r2SCAN gives Sc2WRh9 (space group P4/mmm) a NN Rh–Rh separation of 2.67 angstrom, a W–Rh nearest-neighbor distance of 2.67 angstrom and a Sc–Rh nearest-neighbor distance of 2.74 angstrom.
r2SCAN+rVV10 gives Ac6MnSi2S14 (space group P3) a Si–S nearest-neighbor distance of 2.10 angstrom, a Mn–S nearest-neighbor distance of 2.64 angstrom and an Ac–S nearest-neighbor distance of 2.95 angstrom.
r2SCAN gives HfCu<sub>2</sub>Zn<sub>10</sub> (space group Fmmm, no. 69) a Cu–Zn nearest-neighbor distance of 2.47 angstrom, a NN Zn–Zn separation of 2.49 angstrom and a Hf–Zn nearest-neighbor distance of 2.98 angstrom.
r2SCAN+rVV10 gives ordered Sr<sub>0.2</sub>Ca<sub>0.8</sub>Te (space group I4/mmm, no. 139) a Ca–Te nearest-neighbor distance of 3.15 angstrom and a Sr–Te nearest-neighbor distance of 3.21 angstrom.
r2SCAN gives Y<sub>2</sub>Zn<sub>2</sub>Se (space group R-3m, no. 166) a NN Zn–Zn separation of 2.38 angstrom and an Y–Se nearest-neighbor distance of 2.94 angstrom.
r2SCAN predicts that Ca<sub>3</sub>AuIn<sub>3</sub>Ge<sub>2</sub> (space group P-62m, no. 189) has an In–Ge nearest-neighbor distance of 2.83 angstrom, an Au–In nearest-neighbor distance of 2.90 angstrom and a Ca–Au nearest-neighbor distance of 3.08 angstrom.
r2SCAN gives Ta<sub>5</sub>Nb (space group Cmmm, no. 65) a Ta–Nb nearest-neighbor distance of 2.84 angstrom and a NN Ta–Ta separation of 2.86 angstrom.
r2SCAN gives Ta<sub>4</sub>WRh (space group P4/mmm, no. 123) a Ta–Rh nearest-neighbor distance of 2.77 angstrom and a Ta–W nearest-neighbor distance of 2.78 angstrom.
r2SCAN gives Ba<sub>17</sub>Sr<sub>12</sub> (space group R3m, no. 160) a NN Sr–Sr separation of 4.03 angstrom, a Ba–Sr nearest-neighbor distance of 4.22 angstrom and a NN Ba–Ba separation of 4.28 angstrom.
r2SCAN+rVV10 predicts that Cs2HgGeS4 (space group C2) has a Ge–S nearest-neighbor distance of 2.18 angstrom, a Hg–S nearest-neighbor distance of 2.37 angstrom and a Cs–S nearest-neighbor distance of 3.34 angstrom.
r2SCAN gives Y<sub>5</sub>O<sub>4</sub>(SeO<sub>3</sub>)<sub>2</sub>Cl<sub>3</sub> (space group C2/m, no. 12) a Se–O nearest-neighbor distance of 1.66 angstrom, an Y–O nearest-neighbor distance of 2.18 angstrom and an Y–Cl nearest-neighbor distance of 2.82 angstrom.
r2SCAN gives CuScSn2S5 (space group Cmc21) a Cu–S nearest-neighbor distance of 2.25 angstrom, a Sn–S nearest-neighbor distance of 2.46 angstrom and a Sc–S nearest-neighbor distance of 2.51 angstrom.
r2SCAN+U+rVV10 gives AgFe<sub>2</sub>Br<sub>6</sub>Cl<sub>2</sub> (space group P-1, no. 2) a Fe–Cl nearest-neighbor distance of 2.14 angstrom, a Fe–Br nearest-neighbor distance of 2.33 angstrom and an Ag–Br nearest-neighbor distance of 2.62 angstrom.
r2SCAN predicts that Sc<sub>4</sub>RuPd<sub>2</sub>Sn (space group R-3m, no. 166) has a Sc–Ru nearest-neighbor distance of 2.68 angstrom, a Sc–Pd nearest-neighbor distance of 2.78 angstrom and a Sc–Sn nearest-neighbor distance of 2.97 angstrom.
r2SCAN+U+rVV10 gives Ni(NO<sub>3</sub>)<sub>2</sub>·6H<sub>2</sub>O (space group P-1, no. 2) a H–O nearest-neighbor distance of 0.97 angstrom, a N–O nearest-neighbor distance of 1.24 angstrom and a Ni–O nearest-neighbor distance of 2.02 angstrom.
r2SCAN predicts that SrAl<sub>2</sub>As<sub>2</sub> (space group P6<sub>3</sub>/mmc, no. 194) has an Al–As nearest-neighbor distance of 2.54 angstrom and a Sr–As nearest-neighbor distance of 3.13 angstrom.
r2SCAN gives LiTl<sub>3</sub>O<sub>4</sub> (space group I-42m, no. 121) a Li–O nearest-neighbor distance of 2.03 angstrom and a Tl–O nearest-neighbor distance of 2.19 angstrom.
r2SCAN gives Yb2RuOsO6 (space group C2/m) an Os–O nearest-neighbor distance of 1.98 angstrom, a Ru–O nearest-neighbor distance of 2.04 angstrom and an Yb–O nearest-neighbor distance of 2.25 angstrom.
r2SCAN+rVV10 gives Ba<sub>2</sub>Au<sub>3</sub>ZnSb<sub>4</sub> (space group P-4m2, no. 115) an Au–Sb nearest-neighbor distance of 2.70 angstrom, a Zn–Sb nearest-neighbor distance of 2.80 angstrom and a Ba–Au nearest-neighbor distance of 3.61 angstrom.
r2SCAN+rVV10 predicts that K3EuP2S8 (space group P21) has a P–S nearest-neighbor distance of 2.01 angstrom, a Eu–S nearest-neighbor distance of 2.89 angstrom and a K–S nearest-neighbor distance of 3.14 angstrom.
r2SCAN gives SrPdGa (space group Pnma, no. 62) a Pd–Ga nearest-neighbor distance of 2.63 angstrom and a Sr–Pd nearest-neighbor distance of 3.12 angstrom.
r2SCAN+rVV10 predicts that Fr2HF (space group I41/amd) has a Fr–F nearest-neighbor distance of 3.02 angstrom and a Fr–H nearest-neighbor distance of 3.11 angstrom.
r2SCAN+rVV10 gives K<sub>3</sub>NdAc<sub>2</sub>Se<sub>6</sub> (space group C2/m, no. 12) a Nd–Se nearest-neighbor distance of 2.99 angstrom, an Ac–Se nearest-neighbor distance of 3.09 angstrom and a K–Se nearest-neighbor distance of 3.30 angstrom.
r2SCAN predicts that EuPt<sub>4</sub>Ge<sub>12</sub> (space group Im-3, no. 204) has a Pt–Ge nearest-neighbor distance of 2.50 angstrom and a Eu–Ge nearest-neighbor distance of 3.33 angstrom.